According to r²SCAN, AgCu3O4 [Cmmm] has a shear modulus of 21 GPa and a Young's modulus of 60 GPa.

According to r²SCAN, BaPt2Sn [Pmmn] has a density of 10.33 g/cm³, a cohesive energy of 4.99 eV/atom and a states at Fermi level of 0.413 per eV per atom.

At the r2SCAN+rVV10 level, Sr2MgCl6 [P-3] shows a volume of 23.4 Å³ per atom.

At the HSE level, PbSm2ZrO7 [P2/c] (remark: 4f levels left out) shows a computed band gap of 3.42 eV.